Computed values

We ran r2SCAN on HSE06 geometries on the H_i–O_i center in o-HfO2 (Pca21) (charge state 0, total spin 1/2, approximate point group C1) (remark: this charge is never the stable one; the electron may be partly the host's own) and found that its combined contribution of all hydrogen atoms to the net spin magnetisation is 0.00 electrons, its combined contribution of all hafnium atoms to the net spin magnetisation is -0.02 electrons and its combined contribution of all oxygen atoms to the net spin magnetisation is 1.02 electrons.